At the DFT (r2SCAN) level, MgCo6Ga5 (#71) shows an electrons per atom (filled shells, Co 3d) of 8.0, a band centre from the Fermi level (filled shells, Co 3d) of -1.80 eV, an electrons per atom (filled shells, Ga 4s) of 1.1, a band centre from the Fermi level (filled shells, Ga 4s) of -7.57 eV, an electrons per atom (filled shells, Ga 4p) of 2.5 and a band centre from the Fermi level (filled shells, Ga 4p) of -4.27 eV.
At the DFT (r2SCAN) level, Sc4GeTeSe2 (#10) shows an electrons per atom (filled shells, Te 5s) of 1.7, a band centre from the Fermi level (filled shells, Te 5s) of -12.76 eV, an electrons per atom (filled shells, Te 5p) of 4.6, a band centre from the Fermi level (filled shells, Te 5p) of -4.34 eV, an electrons per atom (filled shells, Se 4p) of 4.8 and a band centre from the Fermi level (filled shells, Se 4p) of -4.87 eV.
According to DFT (r2SCAN), Ca2Ag3Zn4Al (#115) has an electrons per atom (filled shells, Ag 4d) of 9.9, a band centre from the Fermi level (filled shells, Ag 4d) of -5.28 eV, an electrons per atom (filled shells, Zn 3d) of 10, a band centre from the Fermi level (filled shells, Zn 3d) of -7.53 eV, an electrons per atom (filled shells, Al 3p) of 3.2 and a band centre from the Fermi level (filled shells, Al 3p) of -2.66 eV.
According to DFT (r2SCAN), Hf6O (#148) has an electrons per atom (filled shells, Hf 5d) of 2.9, a band centre from the Fermi level (filled shells, Hf 5d) of -1.79 eV, an electrons per atom (filled shells, O 2p) of 4.8 and a band centre from the Fermi level (filled shells, O 2p) of -7.50 eV.
At the r²SCAN+rVV10 level, lutetium thiophosphate (LuPS4) (#14) shows an electrons per atom (filled shells, Lu 5d) of 1.8, an electrons per atom (filled shells, Lu 4f) of 14, a band centre from the valence band top (filled shells, Lu 4f) of -4.02 eV, an electrons per atom (filled shells, P 3p) of 2.8, an electrons per atom (filled shells, S 3p) of 4.5 and a band centre from the valence band top (filled shells, S 3p) of -2.35 eV.
At the r²SCAN+U level, Ti5TaO12 (#12) shows an electrons per atom (filled shells, Ti 3d) of 1.9, a band centre from the valence band top (filled shells, Ti 3d) of -5.74 eV, an electrons per atom (filled shells, Ta 5d) of 2.3, a band centre from the valence band top (filled shells, Ta 5d) of -6.65 eV, an electrons per atom (filled shells, O 2p) of 4.9 and a band centre from the valence band top (filled shells, O 2p) of -5.20 eV.
According to DFT (r2SCAN), La5Au2Zn (#140) has an electrons per atom (filled shells, Zn 3d) of 9.9 and a band centre from the Fermi level (filled shells, Zn 3d) of -6.94 eV.
According to r²SCAN+rVV10, C10H12N2O5S (#4) has an electrons per atom (filled shells, N 2p) of 4.0, a band centre from the valence band top (filled shells, N 2p) of -4.96 eV, an electrons per atom (filled shells, S 3p) of 1.6 and a band centre from the valence band top (filled shells, S 3p) of -7.14 eV.